In3GaSe3S in Cm, No. 8
functional: PET-OMat-S+D3(BJ) (machine-learned potential)
formation energy: -0.51 eV/atom

yttrium scandium aluminum nitride YSc2AlN4 in I-4m2, No. 119
functional: revPBE
remark: doubtful: it includes the strain energy of another functional's geometry
formation energy: -1.32 eV/atom

ScInGa2B4N8 in C2
functional: DFT-r2SCAN
remark: doubtful: it includes the strain energy of another functional's geometry
formation energy: -0.78 eV/atom

ordered GaTe0.5Se0.5 in R3m, No. 160, free-standing 2D crystal, 1-layer
functional: PET-OMat-S+D3(BJ) (machine-learned potential)
formation energy: -0.34 eV/atom

zinc tin antimonide in R3m, No. 160
functional: DFT-PBEsol
formation energy: 0.01 eV/atom

Mo3WS4Te4, sheet
functional: DFT-r2SCAN
formation energy: -0.52 eV/atom

KAg3Se2 in C2/m
functional: DFT-PBEsol
remark: doubtful: it includes the strain energy of another functional's geometry
formation energy: -0.39 eV/atom

Na2ClF in P4/mmm, No. 123
functional: DFT-PBEsol
formation energy: -2.25 eV/atom